Simulation summary

r2SCAN predicts that trigonal ZrSn2Se6 [P-31m] (remark: doubtful: it includes the strain energy of another functional's geometry) has an energy of formation of -0.75 eV/atom. HSE06 predicts that orthorhombic Li2RuSnO6 [Pnn2] (remark: doubtful: it includes the strain energy of another functional's geometry) has an energy of formation of -1.36 eV/atom. r2SCAN gives tetragonal HfTiMo2W2O18 [I4mm] an energy of formation of -2.08 eV/atom. PBEsol predicts that Ta5Cu4Ge4 [I4/m] has an energy of formation of -0.30 eV/atom. r2SCAN gives Sc6O5 [C2/m] an energy of formation of -2.87 eV/atom. PBEsol gives Fe6AlIn3Si6 [P1] an energy of formation of -0.29 eV/atom. PBEsol predicts that orthorhombic MoCo2 [Cmcm] has an energy of formation of -0.02 eV/atom. LDA gives monoclinic CaOBr [C2/m] (remark: doubtful: it includes the strain energy of another functional's geometry) an energy of formation of -2.32 eV/atom. PBEsol gives monoclinic Si5Ge2CSn2 [Cm] an energy of formation of 0.18 eV/atom. r²SCAN+rVV10 gives a sheet of GaAl3N3Sb [P3m1] (1 layer) an energy of formation of -1.02 eV/atom. PBEsol gives rhombohedral Pt3Ni5 [R3m] an energy of formation of 0.04 eV/atom. BLYP gives orthorhombic TaPt2Ni [Pmmn] (remark: doubtful: it includes the strain energy of another functional's geometry) an energy of formation of -0.60 eV/atom. HSE06 gives monoclinic Cs6AgAu3I2 [C2] an energy of formation of -0.69 eV/atom. HSE06 gives tetragonal SrAu2ZnSn [I-4m2] (remark: doubtful: it includes the strain energy of another functional's geometry) an energy of formation of -0.51 eV/atom. HSE06 predicts that monoclinic CaIn2Te2S2 [C2] has an energy of formation of -0.87 eV/atom. PBEsol gives tetragonal Fe3Co3Ni [I4mm] an energy of formation of 0.02 eV/atom. PBEsol gives tetragonal Fe4Rh5Zn [P4/mmm] an energy of formation of -0.08 eV/atom. r²SCAN+SOC predicts that monoclinic TaNbMo10 [C2/m] has an energy of formation of -0.07 eV/atom. r2SCAN predicts that vacancy-ordered double perovskite rubidium hexabromotitanate(IV) has an energy of formation of -1.84 eV/atom. When it is measured, the formation enthalpy is -1517 kJ/mol, or -1.747 eV/atom. PBEsol gives orthorhombic PdPtS4 [Fdd2] an energy of formation of -0.24 eV/atom. r²SCAN+D3(BJ)-ATM predicts that InAl3BAs5 [R3m] has an energy of formation of -0.28 eV/atom. r2SCAN predicts that hexagonal Sc6ZnTe2 [P-62m] has an energy of formation of -0.73 eV/atom. MS0 gives monoclinic Zr2Pt2S3Se5 [Pm] (remark: doubtful: it includes the strain energy of another functional's geometry) an energy of formation of -0.92 eV/atom. PBEsol gives orthorhombic ScAlGe [Cmcm] an energy of formation of -0.65 eV/atom.